| formula | space group | functional | result |
|---|---|---|---|
| KIO2F2 | Pca21 | r²SCAN | occupation n_3p per K atom 6.0; occupied K 3p band center relative to the valence band maximum -10.63 eV; occupation n_5p per I atom 2.1; occupied I 5p band center relative to the valence band maximum -4.81 eV; occupation n_2p per O atom 4.9; occupied O 2p band center relative to the valence band maximum -1.67 eV |
| Sr2V3O8 | C2/m | r²SCAN+U | occupation n_3d per V atom 2.9; occupied V 3d band center relative to the valence band maximum -3.45 eV; occupation n_2p per O atom 5.0; occupied O 2p band center relative to the valence band maximum -3.52 eV |